Formula	Space group	System	experimental value	Functional	Remark	Result
unsupported 6-cation-layer Hf0.5Zr0.5O2 (001) slab cleaved from the tetragonal P42/nmc phase	-	indexed on a 3.6 × 3.6 × 5.2 Å cell, Hf and Zr in alternate planes, bare	-	r2SCAN on r2SCAN+rVV10 geometries	not checked against measurements	surface energy per unit area (mean of both faces) 1.43 J/m^2; total energy relative to the bulk m-phase (P21/c) 494.1 meV per cation; ΔE_bulk of the parent phase relative to the m-phase (P21/c) 113.7 meV per cation; magnitude of the vacuum potential step across the slab 0.00 eV
free-standing (-111) slab of monoclinic (P21/c) ZrO2 with 5 cation layers	-	at -3% biaxial strain, bare	-	r2SCAN on r2SCAN+rVV10 geometries	not checked against measurements	surface energy per unit area (mean of both faces, relative to the equally strained crystal) 1.03 J/m^2; excess energy over the strain-free bulk monoclinic polymorph (P21/c) 370.0 meV per cation; parent-crystal energy at the film's strain, referenced to the bulk monoclinic P21/c phase at zero strain 102.5 meV per cation; magnitude of the vacuum potential step across the slab 0.00 eV
free-standing (-101) slab of monoclinic (P21/c) HfO2 with 8 cation layers	-	with 3 HCl taken up on each face per 35 Å² cell	-	r2SCAN on r2SCAN+rVV10 geometries	not checked against measurements	surface energy per unit area (mean of both faces, relative to the crystal and free HCl at 0 K) -0.15 J/m^2; excess energy over the bulk monoclinic (P21/c) polymorph and free HCl molecules at 0 K -39.5 meV per cation; adsorption energy per HCl relative to the bare film (negative if favorable) -1.271 eV
(100) slab in vacuum with 3 cation layers cleaved from bulk θ-Al2O3 (space group C2/m)	-	indexed on a 11.8 × 2.9 × 5.6 Å cell, bare	-	PBEsol on r2SCAN+rVV10 geometries	not checked against measurements	surface energy per unit area (mean of both faces) 1.06 J/m^2; energy relative to the bulk α (corundum, R-3c) phase 453.4 meV per cation; energy of the crystal that it was cut from relative to the bulk α (corundum, R-3c) phase 94.7 meV per cation; magnitude of the vacuum potential step across the slab 2.48 eV
PtSi	Pnma	(111) facet, outer planes as cut: Pt/Si/Si/Pt at depths of 0.0/0.1/0.2/0.3 Å, axes: 5.7 × 3.6 × 6.0 Å	-	RPBE//rev-vdW-DF2	not checked against measurements	surface energy per unit area 1.11 J/m^2
isolated slab of 6 cation layers cut parallel to the (100) plane of β-Ga2O3 (space group C2/m)	-	indexed on a 12.2 × 3.0 × 5.8 Å cell, 2×1 cell, with 2 × (O replaced by 2 F) on each face per 35 Å² cell	-	r2SCAN on r2SCAN+rVV10 geometries	not checked against measurements	surface energy per unit area (mean of both faces, relative to the crystal and free HF and H2O at 0 K) 0.17 J/m^2; energy relative to the bulk β (C2/m) phase and free HF and H2O at 0 K 32.0 meV per cation; reaction energy ΔEr of the pristine film with HF, releasing H2O, per O replaced by 2 F (negative if favourable) -0.552 eV; magnitude of the vacuum potential step across the slab 0.00 eV
Mo	Im-3m	(310) surface, unreconstructed, vicinal to (110)	Mo (bcc, Im-3m): mean surface energy 2.2 J/m²	GGA-PBEsol	not checked against measurements	surface energy per unit area 3.48 J/m^2
Al	Fm-3m	(553) surface, unreconstructed, vicinal to (111)	Al (fcc, Fm-3m): mean surface energy 1.14 J/m²	LDA on rescaled PBEsol geometries	not checked against measurements	surface energy per unit area 1.10 J/m^2
TiSi	Pnma	(201) facet, outer planes as cut: Si/TiSi/Ti/Ti at depths of 0.0/0.6/1.2/1.3 Å, axes: 6.5 × 3.6 × 5.0 Å	-	RPBE//rev-vdW-DF2	not checked against measurements	surface energy per unit area 2.15 J/m^2
a free-standing (0001) film of 2 cation layers cut from wurtzite (P63mc) GaN	-	2×2 cell, with 3 × (OH⁻ added on the positive face and H⁺ added on the negative face) per 35 Å² cell	-	HSE06 on r2SCAN+rVV10 geometries	not checked against measurements	surface energy per unit area (mean of both faces, relative to the crystal and free H2O at 0 K) 0.20 J/m^2; ΔE vs. bulk WZ (P63mc) + free H2O at 0 K 112.0 meV per cation
WSi2	-	(2 1 -3) surface, C11b structure, unreconstructed, vicinal to (110)	-	LDA on rescaled PBEsol geometries	not checked against measurements	surface energy per unit area 2.87 J/m^2
a free-standing (110) film of 12 cation layers cut from anatase (I41/amd) TiO2	-	bare	-	r2SCAN+rVV10	not checked against measurements	surface energy per unit area (mean of both faces) 1.52 J/m^2; magnitude of the vacuum potential step across the slab 0.01 eV
unsupported 3-cation-layer slab model of the rutile (P42/mnm) GeO2 (110) surface	-	bare	-	LDA on r2SCAN+rVV10 geometries	not checked against measurements	surface energy per unit area (mean of both faces) 1.37 J/m^2; excess energy over the rutile-type (P42/mnm) bulk crystal 511.7 meV per cation; magnitude of the vacuum potential step across the slab 0.00 eV
NbAl3	I4/mmm	(213) surface, outer planes as cut: Al/Nb/Al/Al at depths of 0.0/0.4/0.7/1.1 Å, axes: 3.8 × 3.8 × 8.6 Å	-	optB88-vdW//rev-vdW-DF2	not checked against measurements	surface energy per unit area (at mid-range chemical potentials) 2.06 J/m^2